According to HSE06, the (100) surface of YAu (Cmcm) (7.4 Å film) (remark: doubtful: it includes the strain energy of another functional's geometry) has a γ_surf of 1.2 J m-2. According to HSE06, an InZnBa(010) slab (#12) (10.0 Å thick film) (remark: doubtful: it includes the strain energy of another functional's geometry) has a γ_surf of 0.6 J m-2. At the r2SCAN level, a Ni4Pt3(010) slab (#71) (8.9 Å thick film) shows a γ_surf of 2.3 J m-2. At the r2SCAN level, a CuZr6As2(10-10) slab (#189) (19.2 Å thick film) shows a γ_surf of 1.7 J m-2. At the r²SCAN+rVV10 level, a LaBaSi2(100) slab (#63) (4.6 Å thick film) (remark: doubtful: it includes the strain energy of another functional's geometry) shows a γ_surf of 1.0 J m-2. According to LDA, a CuNiZr2(010) slab (#11) (8.3 Å thick film) (remark: doubtful: it includes the strain energy of another functional's geometry) has a γ_surf of 2.1 J m-2. According to MACE-MPA-0 (machine-learned potential), an orthorhombic RuB2(100) slab (7.1 Å thick film) has a γ_surf of 2.4 J m-2. At the PET-OMAD-S (machine-learned potential) level, the (100) surface of LaCuIn3 (I4mm) (9.0 Å film) shows a γ_surf of 0.8 J m-2.